Computed values

Measurements on O2Si (phase not stated) find a band gap of 9.0 eV (300 K). At the QSGW level, β-cristobalite O2Si (space group #122) shows a computed electronic band gap of 10.52 eV.
At the DD-r2SCANH level, tetragonal CsSbSr (space group #129) shows a computed electronic band gap of 2.39 eV.